DFT results

Formula & Symmetry & Theory & Remark & Result \\
\hline
MnFeRh$_{2}$ & Fm$\bar{3}$m, #225 & DFT-PBEsol & doubtful & crystal density 9.897 g/cm³; average nearest-neighbour interatomic distance 2.584 angstrom; lattice constant a 5.967 angstrom; average distance from Fe to its 8 nearest neighbors 2.584 angstrom; average distance from Mn to its 8 nearest neighbors 2.584 angstrom \\
ordered Ga$_{0.5}$Al$_{0.125}$In$_{0.375}$N & R$\bar{3}$m, #166 & DFT-PBE & - & crystal density 7.277 g/cm³; average nearest-neighbour interatomic distance 2.181 angstrom; lattice constant a 6.265 angstrom; c 15.35 angstrom; average distance from In to its 6 nearest neighbors 2.286 angstrom; average distance from Al to its 6 nearest neighbors 2.175 angstrom \\
ordered In$_{0.5}$Ga$_{0.5}$P$_{0.5}$Sb$_{0.5}$ & Pmm2, #25 & DFT-PBEsol & - & crystal density 5.215 g/cm³; average nearest-neighbour interatomic distance 2.518 angstrom; average distance from In to its 4 nearest neighbors 2.666 angstrom; average distance from Ga to its 4 nearest neighbors 2.531 angstrom \\
Ca$_{2}$Ti$_{2}$O$_{5}$S & Amm2, #38 & DFT-PBE & - & crystal density 3.330 g/cm³; average nearest-neighbour interatomic distance 2.008 angstrom; lattice constant a 3.634 angstrom; unit-cell edge length b 8.626 angstrom; c 9.163 angstrom; average distance from Ca to its 4 nearest neighbors 2.425 angstrom \\
Ga$_{4}$N$_{3}$As & Cm, #8 & DFT-PBEsol & - & crystal density 5.936 g/cm³; average nearest-neighbour interatomic distance 2.023 angstrom; lattice constant a 12.61 angstrom; unit-cell edge length b 3.356 angstrom; c 5.895 angstrom; conventional unit-cell parameter β 117.4 deg \\
Sn4S2Te5Se & Pm & PBE+D3(BJ) & - & crystal density 6.336 g/cm³; average nearest-neighbour interatomic distance 2.834 angstrom; lattice constant a 7.014 angstrom; unit-cell edge length b 4.050 angstrom; c 11.59 angstrom; conventional unit-cell parameter β 91.33 deg \\
CdCuAl4O8 & F-43m & DFT-PBE & - & crystal density 4.722 g/cm³; average nearest-neighbour interatomic distance 1.956 angstrom; lattice constant a 8.337 angstrom; average distance from Cu to its 4 nearest neighbors 2.027 angstrom; average distance from Cd to its 4 nearest neighbors 2.097 angstrom \\
ordered ZnGa$_{0.5}$In$_{1.5}$O$_{4}$ & R$\bar{3}$m, #166 & DFT-PBE & - & crystal density 6.307 g/cm³; average nearest-neighbour interatomic distance 2.071 angstrom; lattice constant a 6.330 angstrom; c 15.32 angstrom; average distance from In to its 6 nearest neighbors 2.193 angstrom \\